Calculated properties

Calculations on Be4Si11H21 in P-1, No. 2 (wavelength: 589) with HSE06 with independent particles, at 589 nm yield a refractive index at 589 nm, if that lies below the direct gap, on HSE06's bands of 2.03 and a birefringence at 589 nm, if that lies below the direct gap, on HSE06's bands of 0.506.
With HSE06 with independent particles, at 589 nm, we obtain for LuY(BO3)2 in R-3, No. 148 (wavelength: 589) a refractive index at 589 nm, if that lies below the direct gap, on HSE06's bands of 1.75 and a birefringence at 589 nm, if that lies below the direct gap, on HSE06's bands of 0.051.
Calculations on the zinc tin oxide ZnSnO2 in Pbca, No. 61 (wavelength: 589) with HSE06 with independent particles, at 589 nm yield a refractive index at 589 nm, if that lies below the direct gap, on HSE06's bands of 2.20 and a birefringence at 589 nm, if that lies below the direct gap, on HSE06's bands of 0.012.
With HSE06 with independent particles, at 589 nm, we obtain for CdCN2 in P63/mmc (wavelength: 589) a refractive index at 589 nm, if that lies below the direct gap, on HSE06's bands of 2.04 and a birefringence at 589 nm, if that lies below the direct gap, on HSE06's bands of 0.718.
With HSE06 with independent particles, at 589 nm, we obtain for the cesium magnesium titanium bromide Cs3MgTiBr9 in P6322, No. 182 (wavelength: 589) a refractive index at 589 nm, if that lies below the direct gap, on HSE06's bands of 2.00 and a birefringence at 589 nm, if that lies below the direct gap, on HSE06's bands of 0.019.
With HSE06 with independent particles, at 589 nm, we obtain for LaBiMgSiO6 in P21 (wavelength: 589) a refractive index at 589 nm, if that lies below the direct gap, on HSE06's bands of 2.14 and a birefringence at 589 nm, if that lies below the direct gap, on HSE06's bands of 0.033.